orthorhombic nickel germanide [Pnma] by r²SCAN+rVV10 (remark: doubtful: it includes the strain energy of another functional's geometry) → formation energy from the elements -0.3 eV/atom
WSiC$_2$ [R3m] by PET-OMat-S (machine-learned potential) → volume 12 Å^3/atom
Sn$_3$Si$_2$GeO$_{12}$ [P2] by DFT (r2SCAN) → ω$_{max}$(Γ) of the simulation cell 1033 cm^-1
Ge4Si [C2/m], (100) surface, 17.1 Å film, hydrogen-capped by DFT (r2SCAN) (remark: doubtful: the cell's symmetry or starting geometry may have kept it from a lower structure) → VBM depth below vacuum 4.5 eV
InGa$_3$Sb$_4$ [R3m] by DFT (LDA) → a 4.350 angstrom, lattice constant c 42.66 angstrom
SnGe [R-3m], (0001) surface, 14.4 Å film, hydrogen-capped by DFT-PBE → surface energy referenced to the bulk and molecular H$_2$ 0.422 J/m2
(110) zinc-blende ZnO surface, 9.7-Å-thick slab by PBEsol+D3 → VBM depth below vacuum 5.9 eV [experiment: ZnO (P63mc): ionisation energy 7.92 eV]
Sc$_2$AlN$_3$ [P2$_1$/m] by DFT-PBE (remark: doubtful) → CBM effective mass 0.31 mₑ
HgZn3Se4 [Cm] by DFT-PBE (remark: doubtful: the gap is so narrow that the bands may be crossed or inverted) → computed electronic band gap 0.1 eV
BaHfZn2 [P4/mmm] by DFT-PBEsol → a 3.428 angstrom, lattice constant c 7.684 angstrom
MnSiSb$_2$ [P3m1] by DFT-PBEsol → volume 26 Å^3/atom
Lu$_3$ScS$_4$ [Pm$\bar{3}$m] by MACE-MPA-0 (machine-learned potential) → volume 19 Å^3/atom
Ni$_4$SiGeO$_8$ [F$\bar{4}$3m] by DFT (r2SCAN) (remark: doubtful: it includes the strain energy of another functional's geometry) → excess enthalpy over a mechanical mixture of Fd$\bar{3}$m Ni$_2$GeO$_4$ and Fd$\bar{3}$m Ni$_2$SiO$_4$ 3.153 meV per atom
Al$_2$SbBi [P$\bar{4}$m2] by DFT (LDA) → a 4.381 angstrom, lattice constant c 6.177 angstrom
alpha-WB [I41/amd], (110) surface, 6.6 Å film by DFT-PBE → near-Fermi-level density of states (DOS, window half-width ≈ 0.4 eV) 0.413 states/eV per atom
Pb2SnSe2Te [Imm2], (100) surface, 8.7 Å film by DFT (r2SCAN) → electron affinity (EA) 3.8 eV
hcp Ru [P63/mmc], (10-10) surface, 14.1 Å film by RPBE → vacuum work function 4.4 eV [experiment: work function 4.6 eV (single crystal, (10-10) face, recommended from several methods)]
(010) In$_2$GaAs$_2$Sb surface [Imm2], 6.4-Å-thick slab by DFT (LDA) → computed smallest valence-to-conduction band gap at the same k-point 0.691 eV
copper (Cu) [Fm$\bar{3}$m], Ag$_{\mathrm{Cu}}$, dopant: Ag, 12.5% by SCAN (remark: doubtful: the k-mesh, or the interpolation on it, may be too coarse) → near-Fermi-level density of states (DOS, window half-width ≈ 0.4 eV) 0.312 states/eV per atom
Mg$_3$Cu$_2$As$_2$Te [P4/mmm], Cu$_{\mathrm{i}}$[0], 32-atom supercell, elemental reference states by DFT-PBE (remark: doubtful: it includes the strain energy of another functional's geometry) → formation energy E$_f$ 0.7 eV
PtNiCuAl$_2$ [P3m1] by revPBE (remark: doubtful: it includes the strain energy of another functional's geometry) → formation energy from the elements -0.5 eV/atom
(100) CdBiS$_2$Br surface [C2/m], 19.9-Å-thick slab by HSE06@PBE → computed smallest valence-to-conduction band gap at the same k-point 1.704 eV
Al$_5$As$_3$Sb$_2$ [Cm] by LAK (remark: doubtful: it includes the strain energy of another functional's geometry) → formation energy from the elements -0.4 eV/atom
MgZnO2 [P3m1], Ga substituting for Zn (site 2 of 2), 25% Ga by DFT-PBEsol → a 3.291 angstrom, lattice constant c 10.29 angstrom, average distance from the impurity site to the 4 nearest atoms 1.987 angstrom, volumetric strain based on volume per atom 1.705 %